crystal; space group; case; method; result
PbGe8C; R3m; -; MACE-MPA-0 (machine-learned potential); formation energy per atom 0.36 eV atom⁻¹
Ag2AuSb4; C2/m; +1% biaxial strain in the (001) plane, other dimensions held; HISS; computed E_gap 0.00 eV
FePd2Se2 (iron palladium selenide); Ibam; -1.6% strain applied along the [010] axis; GGA-PBEsol; "density of states N(E) averaged over approximately E_F ± 0.2 eV 0.513 states/eV per atom; maximum atom-resolved spin moment 0.000 μB; energy difference ΔE with respect to the unstrained lattice 1.894 meV atom⁻¹; σ_uniaxial (tensile > 0) -2.730 GPa"
Ba3CaAg4Se2Te2F4; I4mm; +1.6% biaxial strain parallel to (001); SevenNet-l3i5 (machine-learned potential); "energy difference ΔE with respect to the unstrained lattice 1.722 meV atom⁻¹; average in-plane stress (σ_xx + σ_yy)/2 (tensile > 0) 0.720 GPa"